Zinc diffusing interstitially in θ-aluminium oxide (path: the lowest for long-range travel along one line, charge 0) was studied in r2SCAN meta-GGA (remark: a rival form or path lies close; not checked against measurements), where its activation energy for migration under hydrostatic strain, volume change -1.5% equals 0.576 eV, its activation energy for migration under hydrostatic strain, volume change +1.5% equals 0.402 eV, its activation energy for migration under -2% biaxial strain in the (001) plane equals 0.625 eV, its activation energy for migration under +2% biaxial strain in the (001) plane equals 0.361 eV, its diffusion barrier under uniaxial [100] loading, strain -1% equals 0.524 eV and its diffusion barrier under uniaxial [100] loading, strain +1% equals 0.446 eV.
Within DFT (PBEsol), diffusion of the Pd_W-V_W complex in cubic W (wolfram) (#229) (path: the lowest for long-range travel) (remark: this method missed its lab check) is found to have an activation energy for migration under hydrostatic strain, volume change -1.5% of 1.723 eV, an activation energy for migration under hydrostatic strain, volume change +1.5% of 1.673 eV, a diffusion barrier with -2% equibiaxial strain applied in the (110) plane (most favourable orientation) of 1.587 eV, a diffusion barrier with +2% equibiaxial strain applied in the (110) plane (most favourable orientation) of 1.541 eV, a migration energy at -1% strain under uniaxial stress along [100], most favorable orientation of 1.699 eV and a migration energy at +1% strain under uniaxial stress along [100], most favorable orientation of 1.685 eV.
Germanium diffusing interstitially in c-boron nitride (path: the lowest for long-range travel, charge +2) was studied in r2SCAN meta-GGA (remark: a rival form or path lies close; not checked against measurements), where its activation energy for migration under hydrostatic strain, volume change -1.5% equals 4.963 eV, its activation energy for migration under hydrostatic strain, volume change +1.5% equals 4.950 eV, its diffusion barrier with -2% equibiaxial strain applied in the (001) plane (most favourable orientation) equals 5.416 eV, its diffusion barrier with +2% equibiaxial strain applied in the (001) plane (most favourable orientation) equals 5.090 eV, its migration energy at -1% strain under uniaxial stress along [110], most favorable orientation equals 4.799 eV and its migration energy at +1% strain under uniaxial stress along [110], most favorable orientation equals 4.715 eV.
Within DFT (PBEsol), Co migration by the vacancy mechanism in θ-TaN (P-6m2) (path: the lowest for long-range travel within one plane, on Ta's site, paired with a vacancy of Ta) (remark: a rival form or path lies close; a doubtful electronic state; not checked against measurements) is found to have an activation energy for migration under hydrostatic strain, volume change -1.5% of 3.050 eV, an activation energy for migration under hydrostatic strain, volume change +1.5% of 2.830 eV, an activation energy for migration under -2% biaxial strain in the (001) plane of 3.197 eV, an activation energy for migration under +2% biaxial strain in the (001) plane of 2.591 eV, a migration energy at -1% strain under uniaxial stress along [100], most favorable orientation of 2.891 eV and a migration energy at +1% strain under uniaxial stress along [100], most favorable orientation of 2.846 eV.
Gold diffusing interstitially in zircon-type hafnium(IV) silicate (path: the lowest for long-range travel along one line, charge +1) was studied in r2SCAN meta-GGA (remark: not checked against measurements), where its activation energy for migration under hydrostatic strain, volume change -1.5% equals 0.188 eV, its activation energy for migration under hydrostatic strain, volume change +1.5% equals 0.194 eV, its activation energy for migration under -2% biaxial strain in the (001) plane equals 0.206 eV, its activation energy for migration under +2% biaxial strain in the (001) plane equals 0.147 eV, its migration energy at -1% strain under uniaxial stress along [100], most favorable orientation equals 0.230 eV and its migration energy at +1% strain under uniaxial stress along [100], most favorable orientation equals 0.216 eV.
Within r2SCAN meta-GGA, diffusion of the Zr_In-V_In complex in ZB indium monophosphide (path: the lowest for long-range travel, charge -2) (remark: this method missed its lab check) is found to have an activation energy for migration under hydrostatic strain, volume change -1.5% of 1.639 eV, an activation energy for migration under hydrostatic strain, volume change +1.5% of 1.624 eV, a diffusion barrier with -2% equibiaxial strain applied in the (001) plane (most favourable orientation) of 1.503 eV, a diffusion barrier with +2% equibiaxial strain applied in the (001) plane (most favourable orientation) of 1.480 eV, a migration energy at -1% strain under uniaxial stress along [110], most favorable orientation of 1.583 eV and a migration energy at +1% strain under uniaxial stress along [110], most favorable orientation of 1.601 eV.